crystal & case & theory & QTAIM (Bader) charge of the reacting Mo atom at the transition state [e] & QTAIM (Bader) charge of the reacting O atom at the transition state [e] & QTAIM (Bader) charge of the reacting N atom at the transition state [e] & QTAIM (Bader) charge of the reacting H atom at the transition state [e] \\
\hline
Mo(110) with a 0.5 ML p(2×1) O overlayer in threefold hollow sites & reaction N2H4 → NHNH2* + H* (dissociative adsorption), in-plane supercell area 1.12 nm² & r2SCAN+rVV10 & 0.69 & -1.21 & -0.86 & 0.59 \\